First-principles data

## Mg4S2SeTe (space group C2/m)
DFT-PBEsol results
average volume per atom: 20.1 Å³ per atom